DFT results

SnTaS2 (P-6m2) by r2SCAN => mean Bader charge (Sn) 0.41 e, mean Bader charge (Ta) 1.69 e, mean Bader charge (S) -1.05 e
La2In2Si (Cmcm, #63) by r2SCAN => density 6.27 g/cm³